First-principles data

| Crystal | Theory | Remark | Result |
|---|---|---|---|
| rhombohedral Zr$_{3}$O(0001) on monoclinic Ta$_{2}$O$_{5}$(100) | r²SCAN+rVV10 | this method failed a lab check: work of separation | W$_{sep}$ 3.10 J/m² |
| P21/c LaTaO4(100) on F-43m AlAs(110) | r²SCAN+rVV10 | - | W$_{sep}$ 1.27 J/m²; shortest nearest-neighbour distance across the interface 1.85 Å; interfacial dipole shift -1.99 eV |
| tetragonal ZnGeAs$_{2}$(100) on cubic Ge(100), coincidence cell 2 | r²SCAN+rVV10 | - | W$_{sep}$ 1.37 J/m²; smallest atom-to-atom distance between the two slabs 2.46 Å; potential step due to the interface dipole 0.27 eV |
| I4/mmm ZrH2(112) on Fm-3m LaBi(100) | r²SCAN+rVV10 | - | W$_{sep}$ 1.27 J/m²; shortest nearest-neighbour distance across the interface 2.65 Å; contact potential difference Φ(ZrH$_{2}$) − Φ(LaBi) -0.67 eV |